HSE06 predicts that titanium at the aluminum position neighboring yttrium at the aluminum position in wurtzite AlN (charge 0, spin 1/2, about Cs symmetry, nucleus: Al with 4 N at 1.87 to 1.90 Å, 3.17 Å from the atom with the most spin, mean of 2 alike) has a quadrupole coupling eQVzz/h of ²⁷Al of 1.90 MHz, a field-gradient asymmetry η of 0.62, a net spin on the atom (in its Voronoi cell) of 0.004 electrons, a net s spin on the atom (in its PAW sphere) of 0.002 electrons and a net p spin on the atom (in its PAW sphere) of 0.002 electrons.